First-principles data

evGW0@r2SCAN gives tetragonal SnSbO2I (space group I4mm) a calculated band gap of 2.1 eV. r2SCAN predicts that monoclinic Ba2Cu2STeSe (space group Cm) has a highest zone-centre vibration of the computed cell of 256.5 cm⁻¹ and an energy of mixing from Ba2Cu2SSe2 and Ba2Cu2STe2 in the C2/m structure of 7.974 meV/atom. LDA gives monoclinic Mn3FeAu2C2 (space group Pm) a calculated band gap of 0.0 eV. HSE12s predicts that rhombohedral BaRh2Sn (space group R-3m) (ε_[0001] = +0.75%, uniaxial) has a density of states within about 0.2 eV of the Fermi level of 0.325 states/eV per atom, a mean Fermi velocity of 6.557 10⁵ m/s, an energy relative to the unstrained cell of 0.351 meV/atom and a uniaxial stress, positive in tension of 0.505 GPa.